First-principles data

At the DFT-r2SCAN level, the Hf<sub>8</sub>N<sub>5</sub> (201) surface [P-4m2, no. 115] shows a specific surface energy of 2.2 J/m².
According to DFT-r2SCAN, the NiRuCuZn<sub>3</sub> (113) surface [Amm2, no. 38] (without spin polarization) has a specific surface energy of 1.7 J/m².
According to DFT-r2SCAN, LaCo<sub>14</sub>B<sub>2</sub> [I4/mmm, no. 139] (remark: the magnetic order is undecided) has a maximum atomic magnetic moment μ<sub>max</sub> of 2.01 μ_B, a μ_0M_s of 0.00 T, an absolute DOS spin polarization at E<sub>F</sub> of 0.00 % and a ferromagnetic stabilization energy relative to the lowest competing magnetic order of -2 meV per magnetic atom.
According to DFT-r2SCAN, K<sub>2</sub>NaP [P6<sub>3</sub>/mmc, no. 194] has an average volume per atom of 30 Å3/atom.
According to r2SCAN+U, NiCoIr2O6 [P-1] has a net spin moment of 0.0 Bohr magnetons per atom.
At the r2SCAN+rVV10 level, Sn<sub>3</sub>O<sub>5</sub> [Immm, no. 71] shows an average volume per atom of 12 Å3/atom.
At the DFT-r2SCAN level, BaRuF<sub>5</sub> [P2<sub>1</sub>/c, no. 14] (remark: the magnetic order is undecided) shows a maximum atomic magnetic moment μ<sub>max</sub> of 0.68 μ_B, a μ_0M_s of 0.12 T and a ferromagnetic stabilization energy relative to the lowest competing magnetic order of 0.0 meV per magnetic atom.
At the r2SCAN+rVV10 level, Be<sub>9</sub>Al<sub>2</sub>SiC<sub>7</sub> [R3m, no. 160] shows a formation energy of -0.2 eV atom⁻¹.
According to DFT-r2SCAN, PdAgGa2 [C2/m] has a density ρ of 8.92 g/cm³, a formation energy ΔE<sub>cp</sub> relative to the most competing phases of 25 meV per atom, an E<sub>coh</sub> per atom of 3.48 eV atom⁻¹ and a total DOS at the Fermi energy of 0.21 per eV per atom.
At the r2SCAN+U level, CuVF<sub>4</sub> [P2<sub>1</sub>, no. 4] shows an average volume per atom of 13 Å3/atom.
According to DFT-r2SCAN, NiNb2N3 [P-62m] (remark: the magnetic order is undecided) has a maximum atomic magnetic moment μ<sub>max</sub> of 0.62 μ_B, a μ_0M_s of 0.12 T, an absolute DOS spin polarization at E<sub>F</sub> of 16 % and a ferromagnetic stabilization energy relative to the lowest competing magnetic order of 3.3 meV per magnetic atom.
At the DFT-r2SCAN level, CuMgMo<sub>2</sub>N<sub>2</sub> [P6<sub>3</sub>/mmc, no. 194] shows an average volume per atom of 11 Å3/atom.
According to DFT-r2SCAN, Y<sub>2</sub>MgCo<sub>5</sub>Ni<sub>4</sub> [R3m, no. 160] (remark: the magnetic order is undecided) has a maximum atomic magnetic moment μ<sub>max</sub> of 1.82 μ_B, a μ_0M_s of 0.60 T, an absolute DOS spin polarization at E<sub>F</sub> of 57 % and a ferromagnetic stabilization energy relative to the lowest competing magnetic order of 1 meV per magnetic atom.
According to r2SCAN+U, GaAlTiO<sub>5</sub> [P2/c, no. 13] (without spin polarization) has a formation energy of -2.9 eV atom⁻¹.
According to DFT-r2SCAN, Mn<sub>2</sub>Pd<sub>4</sub>As [P-4m2, no. 115] has a formation energy of -0.4 eV atom⁻¹.
According to r2SCAN+U, Cu<sub>3</sub>FeRh<sub>4</sub>O<sub>9</sub> [C2/m, no. 12] has a K<sub>0</sub> of 163 GPa.